Computed values

At the PBEsol level, the band of the Si-O stretch of OH bonded to Si (the lower in wavenumber of 2 such; 2 modes per cell) at the reacting site after the step O-Ru(C5H5)* + HCOOH → O-Ru(O2CH)* + CpH (earlier: RuCp2 binds at O-H and loses Cp as CpH) on (101) surface of α-cristobalite SiO₂ with 4.9 Q³ silanols/nm² (1.6 nm² surface cell) (remark: not checked against measurements; the product may have lower forms) shows an absolute IR intensity A per cell (E-field perpendicular to the surface) of 45 km/mol.